According to r²SCAN+U, CsCaNpBr6 in P-31c has a calculated least direct gap of 2.85 eV and a calculated band gap with spin-orbit coupling of 2.72 eV. According to DFT (r2SCAN), RbLiOs₂O₈ in C2/m, monoclinic has a largest spin moment within a sphere of 0.29 μB. At the r²SCAN+rVV10 level, Hg2AsCl in Pmma shows an energy above hull of 30 meV/atom, a cohesive energy of 1.82 eV/atom, a density of 7.66 g/cm³ and a formation energy with spin-orbit coupling of -0.366 eV/atom. At the DFT (r2SCAN) level, BaPd₆Sb₄ in P6̄m2, hexagonal shows a formation energy of -0.57 eV/atom. At the DFT (r2SCAN) level, Sb-121 Mossbauer data on MoSb₂O₆ in P1̄, triclinic shows a mean isomer shift against InSb of -4.79 mm/s. At the r²SCAN+U level, CaMoF₆ in C2/m, monoclinic shows a largest spin moment within a sphere of 1.10 μB. At the DFT (r2SCAN) level, Sr4AgZn3 in Pmm2 shows a calculated band gap of 0.00 eV. According to r²SCAN+rVV10, C₁₀H₂₈Cl₂N₂O₂S₂ in P1̄, triclinic has an electron effective mass of 2.00 m_e. At the DFT (r2SCAN) level, Y3V2N6 in I4/mmm shows a nearest neighbours (V–N) of 1.78 Å and a nearest neighbours (Y–N) of 2.33 Å. According to DFT (r2SCAN), YTaCo₄B₄ in P4/mmm, tetragonal has a states at Fermi level with spin-orbit coupling of 0.50 per eV per atom and a cohesive energy with spin-orbit coupling of 5.96 eV/atom. At the r²SCAN+rVV10 level, KCeSiSe4 in P21 shows a mean Bader basin volume (K) of 22.1 Å³, a mean Bader basin volume (Ce) of 21.2 Å³, a mean Bader basin volume (Si) of 7.8 Å³ and a mean Bader basin volume (Se) of 37.1 Å³. According to DFT (r2SCAN), Zr₃NbAl₈ in R3m, rhombohedral has a states at the Fermi level per eV per atom of its element (Zr 4d) of 0.86, a states at the Fermi level per eV per atom of its element (Nb 4d) of 1.12 and a states at the Fermi level per eV per atom of its element (Al 3p) of 0.095.